Computed values

orthorhombic Al3InP3As (Amm2, orthorhombic) (pressure: 2 GPa) was studied in DFT-r2SCAN, where its longest distance from As to its first shell of neighbours equals 2.535 Å and its change in volume equals -2.324 %.
Within PET-MAD-S 1.6 (machine-learned potential), trigonal Sn2GeSi (P3m1, trigonal) is found to have a lowest optical phonon at the zone centre (negative if imaginary) of 29.85 cm⁻¹.
Within mTASK, Mn2CoIn (P4mm) is found to have a density of states within about 0.2 eV of the Fermi level of 0.396 states/eV per atom, a mean Fermi velocity of 5.338 10⁵ m/s, a spin polarisation near the Fermi level of -33.52 % and a largest spin moment on one atom of 4.221 μB.
Within DFT-PBEsol, cubic AlCuNiTi (F-43m, cubic) (+1% (001) biaxial strain) is found to have a calculated band gap of 0.00 eV.
Ca2ZrTiN4 (P4mm) was studied in SevenNet-l3i5 (machine-learned potential), where its elastic constant C11 equals 129.9 GPa, its elastic constant C12 equals 131.7 GPa, its elastic constant C13 equals 89.16 GPa, its elastic constant C33 equals 189.4 GPa and its elastic constant C44 equals 47.18 GPa.
Within DFT-HSE06, monoclinic TiCu4Te3S (Cm, monoclinic) is found to have a highest zone-centre vibration of the computed cell of 393.0 cm⁻¹ and an energy of mixing from Cu4TiS4 and Cu4TiTe4 in the I-42m structure of 13.96 meV/atom.
Within PET-MAD-S 1.6 (machine-learned potential), rhombohedral InScAg2Br6 (R3, rhombohedral) is found to have a volume of 29.8 Å³/atom.
Within PET-OMat-S (machine-learned potential), Re4S4Te3Se (R3m) (-0.5% biaxial strain in the (0001) plane) is found to have a volume of 21.0 Å³/atom.
rhombohedral Be3Mg2S2Se3 (R3m, rhombohedral) was studied in DFT-r2SCAN, where its volume equals 19.4 Å³/atom.
LiZn2GaPb (I-4m2) was studied in DFT-HSE06, where its formation energy equals 0.06 eV/atom.
Within DFT-PBEsol, triclinic LiSe (P-1, triclinic) is found to have a lattice constant a of 4.338 Å, a lattice constant b of 4.480 Å, a lattice constant c of 5.261 Å, a density of 3.487 g/cm³ and a mean distance to the nearest neighbour of 2.517 Å.
Within rev-vdW-DF2, P2Se3 (P-3m1) (on the lattice of As2Se3) (remark: without LO-TO splitting) is found to have a highest zone-center phonon frequency of 321 cm-1.
Within PET-OMAD-S (machine-learned potential), orthorhombic Al2GaInN4 (Amm2, orthorhombic) (remark: without LO-TO splitting) is found to have a highest zone-center phonon frequency of 715 cm-1.
Within PET-MAD-S 1.6 (machine-learned potential), cubic Ag7P (Fm-3m, cubic) is found to have a longitudinal speed of sound in a polycrystal of 3.579 km/s, a transverse speed of sound in a polycrystal of 1.660 km/s and an elastic Debye temperature of 216.0 K.
monoclinic BiAl2SbTe4 (P2/m, monoclinic) (pressure: 2 GPa) was studied in SCAN, where its density of states within about 0.2 eV of the Fermi level equals 0.449 states/eV per atom.
hexagonal WMoSe4 (P-6m2, hexagonal) was studied in r2SCAN+D3(BJ), where its density equals 8.045 g/cm³, its mean distance to the nearest neighbour equals 2.527 Å, its lattice constant a equals 3.299 Å, its lattice constant c equals 13.04 Å and its mean distance from the W site to its 6 nearest neighbours equals 2.529 Å.
tetragonal GaLi2LuS4 (I-4, tetragonal) was studied in DFT-r2SCAN, where its mean electron effective mass equals 0.67 m_e.
trigonal Sn2Sr (P-3m1, trigonal) was studied in LDA (VWN), where its calculated band gap equals 0.00 eV.
Within DFT (LDA), tetragonal PbHgSe2 (P-4m2, tetragonal) is found to have a volume of 32.5 Å³/atom.
Within DFT-PBEsol, cubic GaBa3O (Pm-3m, cubic) (remark: without LO-TO splitting) is found to have a highest zone-center phonon frequency of 164 cm-1.
Measurements on unstrained Ni (fcc, Fm-3m) find a saturation moment per atom of 0.606 μB (0 K). Within LDA (VWN), hexagonal close-packed nickel (shear strain of +1.5% between the [1-100] and [11-20] directions) is found to have a net magnetic moment of 0.62 μB/atom.
Within DFT-PBEsol, trigonal Cd3MgS3Se (P3m1, trigonal) (pressure: 3 GPa) is found to have a volume of 23.9 Å³/atom.
Within PET-MAD-S 1.6 (machine-learned potential), In2Ga2Sb3As (P3m1) (+3% biaxial strain in the (0001) plane) is found to have a lowest optical phonon at the zone centre (negative if imaginary) of 32.77 cm⁻¹.
Within DFT-r2SCAN, tetragonal Ga4Ta4Sc3Hf (I4mm, tetragonal) (uniaxial strain ε = -1.5% along [100]) is found to have a density of states within about 0.4 eV of the Fermi level of 0.648 states/eV per atom, an energy relative to the unstrained cell of 3.679 meV/atom and a uniaxial stress, positive in tension of -3.988 GPa.